Relaxed structures from a DFT study of an In vacancy near the interface of Al2O3 on In-terminated InP(001)

They can include metastable forms and reference structures, such as a clean host or a free molecule. Learned potentials proposed many of the starting structures, and made any amorphous part.

A periodic cell (Al58H2In55O98P48, charge -2, net moment 1 μB), relaxed in HSE06:
261
Lattice="11.8136 0 0 0 11.8136 0 0.3338 0.4991 31.6408" pbc="T T T"
In 6.435 5.713 0.018
In 0.512 0.13 0.083
In 8.983 3.064 0.148
O 7.869 10.817 0.102
In 2.752 3.318 0.241
In 11.488 6.319 0.17
In 6.075 0.031 0.436
In 8.921 9.226 0.908
In 2.937 9.094 0.993
P 4.521 4.746 1.562
P 7.422 1.773 1.699
P 10.293 4.652 1.689
P 1.544 1.712 1.822
P 1.361 7.418 1.839
P 7.32 7.479 1.77
P 10.64 10.773 1.859
P 4.553 10.635 2.039
In 8.973 0.308 3.214
In 11.826 3.201 3.189
In 5.906 3.268 3.153
In 3.064 6.074 3.224
In 8.854 6.09 3.259
In 0.049 9.113 3.322
In 2.979 0.33 3.391
In 5.982 8.989 3.371
P 4.544 1.777 4.737
P 10.378 1.778 4.741
P 1.548 4.622 4.678
P 7.389 4.638 4.731
P 10.366 7.582 4.706
P 7.507 10.569 4.675
P 4.428 7.582 4.773
P 1.556 10.561 4.786
In 6.007 0.225 6.176
In 11.854 0.257 6.204
In 3.006 3.186 6.222
In 8.893 3.205 6.234
In 0.08 6.128 6.17
In 5.953 6.125 6.232
In 8.932 9.088 6.205
In 3.008 9.095 6.274
P 1.536 1.706 7.679
P 7.449 1.694 7.68
P 4.476 4.656 7.684
P 10.403 4.681 7.657
P 1.518 7.601 7.681
P 7.439 7.625 7.666
P 4.518 10.584 7.666
P 10.394 10.572 7.661
In 3.02 0.223 9.171
In 8.934 0.226 9.175
In 5.961 3.176 9.158
In 11.865 3.198 9.164
In 3.005 6.127 9.168
In 8.938 6.159 9.155
In 5.966 9.097 9.169
In 11.862 9.101 9.161
P 4.497 1.708 10.614
P 10.424 1.692 10.618
P 1.541 4.659 10.623
P 7.452 4.671 10.59
P 4.498 7.592 10.611
P 10.4 7.626 10.635
P 1.514 10.573 10.615
P 7.447 10.563 10.623
In 5.99 0.254 12.11
In 2.954 3.106 12.131
In 8.92 3.163 12.069
In 5.989 6.129 12.12
In 11.917 6.155 12.124
In 2.966 9.044 12.063
In 8.918 9.101 12.133
In 0.137 0.299 12.194
P 4.495 4.628 13.52
P 10.296 4.757 13.492
P 4.443 10.55 13.451
P 7.474 1.735 13.567
P 1.537 7.625 13.628
P 7.473 7.587 13.601
P 10.35 10.62 13.557
P 1.385 1.915 13.668
In 2.937 0.294 14.82
In 5.946 3.174 15.047
In 5.952 9.17 14.954
In 8.984 0.339 15.146
In 3.003 6.02 15.056
In 11.71 9.063 15.057
In 8.981 6.144 15.204
P 1.365 10.764 16.335
P 4.649 1.407 16.387
P 1.507 4.468 16.368
P 4.549 7.599 16.424
P 7.257 10.761 16.43
P 10.475 1.829 16.514
P 7.445 4.571 16.601
P 10.52 7.511 16.689
In 2.877 9.144 17.427
In 8.795 9.1 17.467
In 3.011 2.83 17.555
In 6.308 6.422 17.879
In 11.981 0.529 18.082
In 8.867 2.879 18.101
In 6.018 0.297 18.406
In 1.463 5.809 18.402
O 1.501 7.842 18.375
O 7.279 8.072 18.557
O 1.497 1.99 18.801
O 7.706 1.337 19.146
O 4.337 3.284 19.149
O 2.605 10.06 19.322
O 8.594 10.171 19.348
H 9.385 3.934 19.37
O 3.264 5.939 19.711
O 4.302 0.622 19.763
Al 1.233 8.823 19.792
O 5.578 10.175 19.795
O 5.959 5.843 19.917
Al 7.098 9.25 19.867
O 0.734 4.573 19.967
Al 4.548 4.774 19.984
O 11.369 9.308 20.018
O 11.474 11.763 20.047
Al 1.112 2.873 20.255
Al 10.064 10.61 20.285
Al 3.917 10.778 20.288
Al 4.336 2.186 20.72
O 11.902 7.059 20.844
Al 7.917 1.392 20.934
O 11.393 2.438 21.033
O 6.207 2.167 21.126
O 2.329 8.337 21.134
Al 3.043 6.787 21.221
O 9.487 0.444 21.33
O 2.573 2.882 21.264
Al 0.423 5.506 21.411
O 7.132 8.202 21.361
Al 6.165 6.686 21.498
O 4.715 4.012 21.579
Al 10.953 8.366 21.563
Al 11.339 0.734 21.72
O 8.489 3.032 21.716
O 9.537 9.583 21.654
O 3.152 10.659 21.998
Al 10.22 3.233 22.129
Al 6.674 3.647 22.113
O 7.266 11.949 22.147
O 2.105 5.609 22.195
O 4.522 6.868 22.151
O 4.243 1.18 22.353
O 10.868 4.882 22.37
O 6.896 5.422 22.524
O 1.184 0.881 22.552
Al 3.045 4.03 22.605
Al 2.149 9.27 22.637
O 9.813 7.4 22.652
Al 8.417 8.572 22.671
O 0.334 9.115 22.705
Al 5.916 1.068 22.796
Al 8.923 11.497 22.985
Al 2.82 12.15 22.981
O 10.813 11.487 23.22
O 10.916 2.365 23.507
O 6.457 2.668 23.572
Al 10.205 6.007 23.622
O 1.572 3.697 23.78
O 2.859 8.089 23.796
Al 0.942 2.03 23.937
O 4.115 4.717 23.888
O 8.481 9.978 23.867
Al 3.77 6.53 23.975
O 7.55 7.699 24.026
Al 11.761 10.264 23.999
O 8.778 1.085 24.163
Al 7.197 5.999 24.221
O 1.773 10.331 24.278
O 8.892 5.193 24.448
O 2.744 1.218 24.542
O 6.095 0.431 24.59
O 11.665 6.341 24.595
Al 7.281 1.724 24.783
Al 1.132 5.081 24.86
O 5.253 6.822 24.88
Al 10.227 1.643 25.103
Al 2.364 8.954 25.256
Al 8.127 8.954 25.287
O 12.012 1.407 25.415
Al 4.999 4.561 25.398
O 6.739 4.766 25.413
O 2.564 5.929 25.39
O 10.964 9.573 25.417
O 6.313 9.567 25.604
O 9.402 7.599 25.763
Al 8.46 4.13 25.905
Al 11.318 7.761 25.864
Al 3.652 1.396 26.05
O 10.147 3.318 26.015
O 4.568 2.968 26.144
Al 5.368 8.155 26.051
Al 6.043 11.251 26.059
O 7.77 2.494 26.233
O 1.204 8.3 26.385
O 3.69 8.736 26.378
O 9.689 0.471 26.512
O 0.99 4.28 26.456
O 4.538 11.828 26.752
O 8.552 9.727 26.894
Al 10.231 10.521 26.88
Al 0.72 0.973 26.993
O 4.46 5.323 27.023
Al 2.576 5.08 27.135
O 11.056 6.539 27.202
Al 9.293 6.65 27.237
O 2.359 1.434 27.305
Al 11.375 3.586 27.252
O 6.518 7.459 27.261
O 12.031 11.177 27.25
O 8.598 5.06 27.444
O 6.902 12.087 27.42
Al 8.385 1.301 27.593
Al 2.563 8.076 27.751
Al 4.77 3.643 27.896
O 11.52 1.992 28.055
O 1.895 6.417 28.112
Al 7.632 8.866 28.249
Al 5.514 6.326 28.274
O 3.029 3.788 28.365
O 10.787 9.431 28.42
Al 5.357 12.177 28.534
O 4.85 2.079 28.64
Al 12.054 6.132 28.557
O 4.117 7.54 28.557
O 6.073 9.683 28.648
O 6.116 4.629 28.651
O 8.815 7.48 28.661
O 8.509 2.691 28.752
O 11.648 4.43 28.828
Al 0.384 10.367 28.775
Al 3.033 1.919 28.934
Al 7.844 4.266 28.912
O 1.973 9.523 28.857
O 9.187 12.151 29.059
O 3.663 11.942 29.332
Al 10.654 1.218 29.424
Al 5.149 8.549 29.572
Al 9.988 8.409 29.67
O 8.463 9.555 29.747
O 11.454 7.109 29.813
O 6.08 7.083 29.947
O 11.777 11.705 29.911
Al 3.004 10.501 29.965
Al 8.014 11.214 29.985
O 6.419 12.039 30.027
O 1.713 2.14 30.141
Al 0.556 3.489 30.178
O 8.092 4.834 30.625
O 10.888 2.492 30.722
O 4.147 9.37 30.712
H 4.253 3.035 30.854
O 1.275 4.726 31.201
O 10.358 8.454 31.42
O 2.108 10.84 31.43

A periodic cell (Al58H2In55O98P48, charge -3), relaxed in HSE06:
261
Lattice="11.8136 0 0 0 11.8136 0 0.3338 0.4991 31.6408" pbc="T T T"
In 6.432 5.72 0.024
In 0.505 0.131 0.092
O 7.864 10.817 0.1
In 8.981 3.073 0.156
In 11.477 6.334 0.176
In 2.751 3.328 0.251
In 6.073 0.037 0.439
In 8.918 9.232 0.921
In 2.933 9.102 0.999
P 4.518 4.756 1.566
P 7.417 1.781 1.699
P 10.288 4.662 1.693
P 1.539 1.719 1.823
P 1.354 7.426 1.84
P 7.315 7.487 1.774
P 10.635 10.781 1.866
P 4.549 10.645 2.041
In 8.968 0.318 3.226
In 11.822 3.208 3.2
In 5.902 3.276 3.163
In 3.055 6.082 3.234
In 8.847 6.1 3.272
In 0.044 9.121 3.335
In 2.973 0.339 3.4
In 5.976 8.999 3.382
P 4.538 1.787 4.741
P 10.371 1.789 4.746
P 1.54 4.631 4.684
P 7.381 4.648 4.738
P 10.358 7.593 4.712
P 7.501 10.58 4.679
P 4.418 7.592 4.775
P 1.55 10.57 4.79
In 6.003 0.237 6.192
In 11.847 0.265 6.22
In 3.001 3.195 6.238
In 0.067 6.135 6.188
In 5.94 6.134 6.248
In 8.926 9.103 6.222
In 8.889 3.218 6.251
In 2.998 9.101 6.289
P 1.528 1.716 7.683
P 7.444 1.707 7.687
P 4.465 4.666 7.695
P 10.396 4.689 7.671
P 1.506 7.609 7.688
P 7.428 7.636 7.666
P 4.509 10.595 7.667
P 10.386 10.587 7.673
In 3.011 0.232 9.186
In 8.939 0.257 9.204
In 5.962 3.193 9.181
In 11.862 3.202 9.194
In 2.976 6.123 9.194
In 8.923 6.174 9.176
In 5.957 9.107 9.181
In 11.846 9.103 9.184
P 4.486 1.722 10.617
P 7.452 4.678 10.603
P 4.481 7.601 10.606
P 10.395 7.626 10.646
P 1.5 10.587 10.62
P 7.441 10.58 10.618
P 10.399 1.734 10.652
P 1.505 4.681 10.653
In 5.996 0.277 12.115
In 2.931 3.116 12.14
In 5.983 6.144 12.118
In 2.941 9.04 12.068
In 8.905 9.104 12.129
In 11.938 0.327 12.206
In 9 3.315 12.174
In 11.773 6.075 12.221
P 4.458 10.534 13.429
P 7.491 1.767 13.542
P 4.493 4.63 13.517
P 1.506 7.609 13.604
P 7.467 7.593 13.596
P 10.347 10.622 13.553
P 1.411 1.893 13.698
P 10.535 4.519 13.741
In 2.965 0.266 14.796
In 5.953 9.156 14.938
In 5.96 3.175 15.04
In 2.98 6.02 15.033
In 11.711 9.055 15.049
In 8.973 0.352 15.125
In 9.06 6.084 15.057
P 1.377 10.755 16.325
P 4.653 1.408 16.379
P 1.498 4.453 16.361
P 4.549 7.581 16.411
P 7.256 10.754 16.42
P 10.48 1.811 16.515
P 7.476 4.579 16.564
P 10.501 7.493 16.648
In 2.885 9.132 17.407
In 8.794 9.082 17.434
In 3.01 2.826 17.538
In 6.33 6.404 17.846
In 11.984 0.514 18.066
In 8.865 2.891 18.072
In 6.025 0.306 18.371
In 1.457 5.804 18.384
O 1.516 7.835 18.38
O 7.281 8.059 18.545
O 1.504 1.972 18.799
O 7.706 1.337 19.137
O 4.337 3.272 19.146
O 2.618 10.058 19.316
O 8.604 10.151 19.339
H 9.383 3.913 19.372
O 3.264 5.928 19.708
O 4.317 0.612 19.764
Al 1.254 8.842 19.775
Al 7.104 9.237 19.848
O 5.581 10.151 19.804
O 5.963 5.836 19.906
O 0.741 4.561 19.965
Al 4.553 4.768 19.969
O 11.384 9.292 20.02
O 11.484 11.743 20.048
Al 1.118 2.861 20.245
Al 10.072 10.589 20.27
Al 3.932 10.769 20.281
Al 4.339 2.179 20.706
Al 7.921 1.386 20.919
O 11.891 7.036 20.861
O 11.402 2.426 21.037
O 6.21 2.162 21.124
O 2.323 8.332 21.132
Al 3.043 6.782 21.208
O 9.491 0.44 21.326
O 2.575 2.871 21.263
Al 0.429 5.486 21.408
O 7.142 8.191 21.354
Al 6.167 6.68 21.481
O 4.719 4.011 21.572
Al 10.961 8.355 21.562
Al 11.344 0.716 21.704
O 8.491 3.026 21.714
O 9.548 9.576 21.652
O 3.154 10.656 21.998
Al 10.222 3.22 22.123
Al 6.675 3.645 22.102
O 4.523 6.869 22.143
O 7.271 11.949 22.145
O 2.113 5.604 22.196
O 4.246 1.181 22.351
O 10.873 4.867 22.371
O 6.899 5.419 22.516
O 1.183 0.872 22.553
Al 3.054 4.024 22.595
Al 2.15 9.267 22.632
O 9.813 7.394 22.658
Al 8.418 8.567 22.662
O 0.336 9.108 22.711
Al 5.921 1.071 22.783
Al 8.926 11.495 22.976
Al 2.824 12.151 22.974
O 10.815 11.485 23.22
O 10.916 2.37 23.515
O 6.461 2.669 23.567
Al 10.212 5.996 23.612
O 1.576 3.691 23.777
O 2.859 8.087 23.795
Al 0.938 2.026 23.93
O 4.117 4.715 23.882
O 8.479 9.974 23.86
Al 3.768 6.527 23.955
O 7.545 7.696 24.025
Al 11.761 10.261 23.998
O 8.781 1.079 24.163
Al 7.21 5.991 24.208
O 1.77 10.326 24.283
O 8.897 5.188 24.447
O 2.746 1.215 24.539
O 6.096 0.432 24.586
O 11.665 6.334 24.596
Al 7.284 1.723 24.774
Al 1.135 5.074 24.854
O 5.239 6.813 24.884
Al 10.227 1.641 25.101
Al 2.362 8.948 25.254
Al 8.124 8.953 25.279
O 12.013 1.405 25.414
Al 4.996 4.585 25.397
O 6.74 4.773 25.411
O 2.564 5.922 25.389
O 10.963 9.572 25.418
O 6.307 9.566 25.6
O 9.399 7.598 25.763
Al 8.458 4.13 25.905
Al 11.315 7.757 25.86
Al 3.653 1.405 26.044
O 10.144 3.316 26.021
Al 5.362 8.152 26.046
O 4.564 2.982 26.141
Al 6.042 11.253 26.054
O 7.768 2.492 26.226
O 1.201 8.296 26.385
O 3.686 8.735 26.38
O 9.689 0.47 26.513
O 0.988 4.278 26.455
O 4.539 11.835 26.749
O 8.547 9.728 26.887
Al 10.228 10.521 26.876
Al 0.721 0.973 26.992
O 4.456 5.332 27.029
Al 2.572 5.082 27.133
O 11.052 6.54 27.204
Al 9.289 6.652 27.237
O 2.359 1.438 27.301
Al 11.375 3.585 27.252
O 6.509 7.463 27.263
O 12.031 11.177 27.251
O 8.594 5.063 27.444
O 6.901 12.085 27.419
Al 8.383 1.303 27.59
Al 2.559 8.077 27.752
Al 4.766 3.648 27.893
O 11.519 1.991 28.055
O 1.889 6.418 28.113
Al 7.623 8.871 28.242
Al 5.507 6.331 28.279
O 3.026 3.791 28.364
O 10.782 9.435 28.418
Al 5.355 12.179 28.531
O 4.848 2.083 28.637
Al 12.049 6.133 28.561
O 4.109 7.544 28.564
O 6.063 9.687 28.644
O 8.497 2.694 28.747
O 6.112 4.634 28.653
O 8.808 7.485 28.658
O 11.645 4.43 28.827
Al 0.38 10.369 28.776
Al 3.03 1.922 28.933
Al 7.839 4.271 28.914
O 1.968 9.524 28.859
O 9.185 12.159 29.062
O 3.66 11.944 29.328
Al 10.655 1.219 29.427
Al 5.144 8.554 29.574
Al 9.978 8.416 29.668
O 8.454 9.562 29.736
O 11.444 7.111 29.815
O 6.077 7.089 29.949
O 11.773 11.704 29.914
Al 3 10.505 29.967
Al 8.01 11.22 29.985
O 6.416 12.044 30.026
O 1.707 2.138 30.135
Al 0.556 3.49 30.179
O 8.09 4.84 30.624
O 10.883 2.497 30.721
O 4.144 9.376 30.714
H 4.242 3.038 30.855
O 1.276 4.728 31.197
O 10.35 8.468 31.416
O 2.105 10.845 31.43

A periodic cell (Al58H2In55O98P48, net moment 1 μB), relaxed in HSE06:
261
Lattice="11.8136 0 0 0 11.8136 0 0.3338 0.4991 31.6408" pbc="T T T"
In 6.426 5.715 0.017
In 0.502 0.148 0.069
O 7.872 10.835 0.092
In 8.983 3.082 0.166
In 2.74 3.335 0.244
In 11.494 6.323 0.174
In 6.078 0.043 0.43
In 8.919 9.238 0.898
In 2.924 9.116 0.981
P 4.513 4.757 1.578
P 7.416 1.786 1.711
P 10.289 4.671 1.708
P 1.532 1.727 1.826
P 1.357 7.438 1.849
P 7.314 7.495 1.774
P 10.631 10.79 1.868
P 4.546 10.652 2.037
In 8.964 0.323 3.224
In 11.819 3.218 3.203
In 5.901 3.281 3.164
In 3.058 6.098 3.233
In 8.845 6.111 3.269
In 0.04 9.129 3.327
In 2.974 0.346 3.39
In 5.971 9.005 3.373
P 1.537 4.651 4.703
P 10.357 7.604 4.731
P 7.49 10.589 4.699
P 4.532 1.794 4.757
P 10.362 1.8 4.764
P 7.38 4.658 4.755
P 4.418 7.605 4.798
P 1.546 10.582 4.801
In 5.992 0.246 6.196
In 11.835 0.271 6.207
In 2.999 3.211 6.228
In 5.942 6.144 6.246
In 0.068 6.154 6.193
In 8.921 9.112 6.218
In 8.883 3.232 6.257
In 2.995 9.121 6.289
P 1.515 1.73 7.69
P 7.437 1.716 7.719
P 4.466 4.674 7.718
P 10.394 4.708 7.705
P 1.496 7.644 7.728
P 7.427 7.648 7.692
P 4.495 10.613 7.71
P 10.381 10.597 7.697
In 8.919 0.247 9.2
In 2.978 0.258 9.18
In 5.955 3.2 9.187
In 11.856 3.202 9.177
In 2.989 6.155 9.171
In 8.93 6.206 9.182
In 5.96 9.12 9.182
In 11.835 9.137 9.21
P 1.496 4.707 10.65
P 7.474 4.684 10.623
P 4.48 7.618 10.636
P 4.459 1.725 10.651
P 10.405 1.719 10.676
P 10.366 7.682 10.715
P 1.472 10.644 10.7
P 7.437 10.582 10.668
In 5.962 0.262 12.119
In 2.999 3.243 12.086
In 8.957 3.238 12.141
In 6.025 6.177 12.092
In 2.948 9.078 12.059
In 11.813 6.139 12.164
In 8.897 9.169 12.223
In 11.812 0.278 12.268
P 7.438 1.761 13.544
P 4.535 4.674 13.525
P 4.456 10.511 13.487
P 1.484 7.659 13.62
P 1.547 1.857 13.7
P 10.533 4.55 13.692
P 7.483 7.577 13.657
P 10.265 10.699 13.794
In 3.042 6.124 14.936
P 0.246 3.048 15.047
In 5.97 3.203 15.044
In 5.91 9.078 14.993
In 3.037 11.988 14.963
In 8.922 5.943 15.074
In 11.699 9.028 15.104
In 8.813 0.517 15.327
P 1.639 4.366 16.22
P 4.724 1.399 16.402
P 1.378 10.663 16.425
P 4.551 7.483 16.512
P 7.241 10.636 16.468
P 10.445 7.348 16.65
P 7.526 4.453 16.652
In 8.975 2.289 17.576
In 3.085 2.754 17.618
In 2.842 8.943 17.56
In 8.819 9.038 17.56
In 6.392 6.326 17.938
In 0.431 5.792 17.95
H 10.265 3.095 18.422
O 1.358 7.641 18.359
In 6.066 12.046 18.42
O 7.3 8.027 18.619
O 1.543 1.9 18.789
In 1.175 11.66 18.756
O 7.782 1.268 19.089
O 4.398 3.281 19.125
O 2.743 10.266 19.224
O 8.618 10.162 19.377
O 3.412 5.977 19.636
O 4.335 0.65 19.74
O 0.629 4.614 19.767
O 5.641 10.19 19.84
Al 0.838 8.254 19.884
Al 7.132 9.234 19.916
Al 4.589 4.777 19.965
O 6.082 5.753 19.955
O 11.207 9.221 19.975
Al 1.087 2.906 20.163
Al 4.026 10.818 20.335
O 11.628 11.651 20.275
Al 10.06 10.655 20.353
Al 4.373 2.206 20.716
O 11.739 7.028 20.821
Al 7.959 1.4 20.886
O 11.413 2.455 20.977
O 2.24 8.297 20.994
O 6.246 2.158 21.073
Al 3.096 6.778 21.107
O 2.546 2.931 21.181
O 9.534 0.453 21.295
Al 0.424 5.459 21.318
O 7.127 8.195 21.394
Al 6.178 6.665 21.51
O 8.526 3.058 21.61
O 4.724 3.974 21.558
Al 10.81 8.394 21.637
O 9.475 9.64 21.722
Al 11.363 0.799 21.851
O 2.081 5.606 22.045
O 3.175 10.622 21.965
Al 10.239 3.234 22.083
Al 6.695 3.645 22.071
O 4.523 6.896 22.119
O 7.299 11.941 22.097
O 4.261 1.142 22.317
O 10.875 4.888 22.319
O 6.901 5.408 22.533
Al 2.116 9.244 22.538
O 1.237 0.89 22.566
Al 3.031 4.054 22.553
O 9.743 7.394 22.666
Al 8.344 8.586 22.737
O 0.296 9.098 22.659
Al 5.948 1.053 22.772
Al 8.921 11.475 22.986
Al 2.846 12.105 23.005
O 10.807 11.477 23.252
O 10.95 2.283 23.404
O 6.495 2.653 23.519
Al 10.205 5.992 23.61
O 1.57 3.725 23.739
O 2.815 8.076 23.713
O 4.097 4.744 23.836
Al 3.763 6.55 23.945
O 8.44 9.985 23.91
Al 1.027 2.033 23.954
Al 11.765 10.251 23.996
O 8.788 1.103 24.118
O 7.511 7.693 24.064
Al 7.214 5.98 24.225
O 1.779 10.331 24.199
O 8.896 5.172 24.423
O 2.77 1.238 24.534
O 6.115 0.423 24.556
O 11.662 6.343 24.565
Al 7.292 1.727 24.763
Al 1.133 5.092 24.854
O 5.223 6.806 24.886
Al 10.241 1.625 25.074
Al 2.361 8.944 25.195
Al 8.105 8.95 25.332
O 12.029 1.431 25.398
Al 4.976 4.628 25.379
O 6.733 4.761 25.404
O 2.566 5.945 25.362
O 10.961 9.565 25.401
O 6.301 9.569 25.615
O 9.394 7.593 25.76
Al 8.466 4.121 25.897
Al 11.312 7.764 25.86
O 10.164 3.317 25.957
Al 6.039 11.259 26.046
Al 3.659 1.432 26.06
O 4.553 3.014 26.114
Al 5.361 8.15 26.059
O 7.778 2.489 26.212
O 1.204 8.309 26.335
O 3.68 8.747 26.319
O 0.995 4.287 26.437
O 9.69 0.467 26.473
O 4.538 11.851 26.729
O 8.557 9.728 26.911
Al 10.232 10.525 26.879
Al 0.713 0.989 26.99
O 4.453 5.352 27.022
Al 2.576 5.097 27.135
Al 11.369 3.599 27.231
O 11.061 6.545 27.191
Al 9.295 6.651 27.243
O 12.025 11.188 27.23
O 2.352 1.456 27.297
O 6.534 7.46 27.25
O 8.618 5.052 27.431
O 6.899 12.093 27.401
Al 8.39 1.295 27.574
Al 2.563 8.106 27.718
Al 4.772 3.666 27.875
O 11.499 2.006 28.034
O 1.895 6.446 28.09
Al 5.521 6.339 28.271
Al 7.644 8.866 28.27
O 3.032 3.808 28.356
O 10.797 9.434 28.412
O 4.129 7.581 28.509
Al 5.361 12.2 28.527
O 4.849 2.098 28.608
O 6.129 4.638 28.626
Al 12.059 6.147 28.554
O 8.533 2.69 28.727
O 8.823 7.478 28.67
O 6.093 9.687 28.664
O 11.656 4.441 28.807
O 1.976 9.548 28.826
Al 0.383 10.389 28.766
Al 3.032 1.943 28.929
Al 7.852 4.261 28.905
O 9.186 12.143 29.028
O 3.668 11.963 29.32
Al 10.632 1.244 29.413
Al 5.144 8.562 29.57
Al 10.003 8.414 29.675
O 11.457 7.115 29.814
O 8.48 9.558 29.759
O 6.056 7.082 29.947
Al 3.002 10.52 29.949
O 11.768 11.732 29.894
Al 8.013 11.219 29.975
O 6.425 12.062 30.015
O 1.708 2.161 30.134
Al 0.547 3.508 30.172
O 8.085 4.829 30.622
O 10.877 2.514 30.715
O 4.133 9.381 30.702
H 4.24 3.066 30.844
O 1.262 4.747 31.199
O 10.371 8.463 31.427
O 2.098 10.858 31.41
